Computed values

formula & space group & system & measured & functional & remark & result \\
\hline
CaAu$_{2}$Si$_{2}$ & Fmmm & - & - & DFT-PBEsol & - & unit-cell edge length a 6.079 angstrom; length of lattice vector b 6.124 angstrom; c 10.03 angstrom; ρ 8.718 g/cc; avg. NN distance r$_{NN}$ 2.592 angstrom; average distance d$_{avg}$ from Si to the 5 nearest atoms 2.499 angstrom \\
MnFe4Ni5 & P4/m & - & - & MEAM (force field) & - & Voigt–Reuss–Hill shear modulus 70.14 GPa; Hill Young's modulus E$_{H}$ 185.7 GPa; elastic tensor component C$_{11}$ 250.8 GPa; elastic tensor component C$_{12}$ 131.8 GPa; elastic tensor component C$_{13}$ 134.2 GPa; elastic tensor component C$_{33}$ 277.7 GPa \\
Ag2Ge4As3P3 & P1 & - & - & PBEsol+D3 & doubtful: it includes the strain energy of another functional's geometry & AgGe$_{2}$P$_{3}$–AgGe$_{2}$As$_{3}$ mixing energy (Cc endmembers as reference) 13.56 meV atom⁻¹ \\
Cu6SnO8 & Fm-3m & neutral O vacancy, 30-atom cell & - & DFT (LDA) & - & electronic density of states near the Fermi level (within about 0.4 eV) 0.432 states/eV per atom \\
Sn7Si9 & Pmm2 & - & - & DFT-r2SCAN & - & unit-cell edge length a 4.186 angstrom; length of lattice vector b 4.188 angstrom; c 23.84 angstrom \\
CsH(10-10) & P6$_{3}$/mmc & 18.6 Å film & - & DFT-PBEsol & - & conduction band minimum below the vacuum level 0.5 eV \\
Cu$_{5}$Sn & Cmmm & - & Cu5Sn (phase not stated): band gap = 0 eV (metallic, no gap) & DFT-PBEsol & - & calculated E$_{g}$ 0.0 eV \\
PbMn$_{2}$Br$_{6}$ & - & Cl on the Br site (Cl$_{\mathrm{Br}}$) (next to 3 Mn) in a sheet, 1 in 18 & - & BEEF-vdW & - & ionization potential (IP) 6.6 eV \\
Sc2GaAlN4 & I-4 & neutral N interstitial, 32-atom cell, from the pure elements & - & DFT-HSE06 & doubtful: it includes the strain energy of another functional's geometry & formation energy E$_{f}$ 2.8 eV \\
PtSi$_{2}$(110) & Pnnm & 12.3 Å film & - & DFT-r2SCAN & - & electronic density of states near the Fermi level (within about 0.2 eV) 0.279 states/eV per atom \\
U$_{2}$Ir$_{2}$Tl & P4/mbm & - & - & DFT-PBEsol & - & magnetic moment 0.3 μB/atom \\
Ni$_{2}$Se$_{3}$(10-11) & R-3c & 10.0 Å film & - & DFT (LDA) & - & electronic density of states near the Fermi level (within about 0.2 eV) 0.606 states/eV per atom \\
MoPtPd & - & (110)-oriented film, about 11 Å thick (on the ordered crystal's own axes), with Ag for the outermost Pd & - & HSEsol & - & electron work function 5.2 eV \\
TiCoGe & Pnma & Si on the Ge site (Si$_{\mathrm{Ge}}$), 1 in 8 & - & r2SCAN+SOC & - & electronic density of states near the Fermi level (within about 0.4 eV) 0.705 states/eV per atom \\
ordered Sc$_{3}$BiSe$_{5.5}$S$_{0.5}$ & Pm & - & - & DFT-PBEsol & - & hole conductivity effective mass (directional harmonic mean) 0.552 m₀; Sc$_{3}$BiS$_{6}$–Sc$_{3}$BiSe$_{6}$ mixing energy (P21/m endmembers as reference) -1.806 meV atom⁻¹ \\
VGe$_{2}$ & P6$_{2}$22 & - & - & DFT-PBEsol & - & average volume per atom 14 Å3/atom \\
KBiSTe & R3m & neutral Bi-on-S antisite defect (Bi$_{\mathrm{S}}$), 28-atom cell & - & TASK & - & net spin magnetisation per cell 0.985 μ_B; maximum site-projected spin moment 0.290 μ_B \\
FeAl3 & P42/mnm & (001) surface, 15.7 Å film & - & HLE17 & - & conduction band minimum below the vacuum level 4.5 eV \\
Ca$_{2}$PdIn & P4/mmm & neutral Ca monovacancy (V$_{\mathrm{Ca}}$), 32-atom cell & - & DFT-PBEsol & - & electronic density of states near the Fermi level (within about 0.4 eV) 0.486 states/eV per atom \\
Zr$_{2}$Sn$_{3}$S$_{10}$ & P-3m1 & neutral Sn monovacancy (V$_{\mathrm{Sn}}$) (site 1 of 2), 45-atom cell, from the pure elements & - & DFT (LDA) & doubtful: it includes the strain energy of another functional's geometry & formation energy E$_{f}$ 3.2 eV \\
ZrNiCuAl(110) & F-43m & 8.6 Å film & - & DFT-r2SCAN & - & γ$_{surf}$ 1.9 J/m^2 \\
Sr4Mg3Zn2 & C2/m & (110) surface, 17.0 Å film & - & SG4 & doubtful: it includes the strain energy of another functional's geometry & γ$_{surf}$ 0.7 J/m^2 \\
Ag$_{2}$CuInSe$_{4}$(100) & I-42m & 14.2 Å film & - & optB88-vdW & doubtful: it includes the strain energy of another functional's geometry & γ$_{surf}$ 0.4 J/m^2 \\
Ti4AgCu3Al4 & Amm2 & neutral Cu vacancy (site 2 of 2), 36-atom cell, from the pure elements & - & vdW-DF & doubtful: it includes the strain energy of another functional's geometry & formation energy E$_{f}$ 1.1 eV \\
ordered ScTa$_{0.5}$Nb$_{0.5}$O$_{4}$ & P2 & - & - & DD-RSH-CAM & - & calculated E$_{g}$ 5.9 eV \\
ordered HfSe$_{1.5}$Te$_{0.5}$ & C2/m & - & - & MVS & - & electronic density of states near the Fermi level (within about 0.4 eV) 0.090 states/eV per atom \\
Si2SeS & P1 & - & - & RPA@r2SCAN & - & SiSe–SiS mixing energy (Cmc21 endmembers as reference) 9.841 meV atom⁻¹ \\
Cs2WO2F4 & C2/m & S substituting for O, 1 in 8 & - & DFT-r2SCAN & - & unit-cell edge length a 11.27 angstrom; length of lattice vector b 6.328 angstrom; c 5.061 angstrom; average distance from the dopant site to its nearest neighbor 2.275 angstrom; ΔV/V (per-atom volumes) 4.723 % \\
ordered BaZnSi$_{0.5}$Sn$_{0.5}$(11-20) & P-6m2 & 4.5 Å film & - & PET-OMAD-S (machine-learned potential) & - & γ$_{surf}$ 0.7 J/m^2 \\
Pb$_{3}$Sn$_{2}$Se$_{2}$Te$_{3}$(100) & C2/m & 12.8 Å film & - & MVS & - & ionization potential (IP) 4.4 eV \\
Sc$_{5}$FeZn$_{4}$(110) & P4/mmm & 4.6 Å film & - & DFT-PBEsol & - & calculated E$_{g}$ 0.0 eV \\
Sr2CaPt6PdB2 & C2/m & Al substituting for Pt, 1 in 18 & - & DFT-HSE06 & - & electronic density of states near the Fermi level (within about 0.4 eV) 0.253 states/eV per atom \\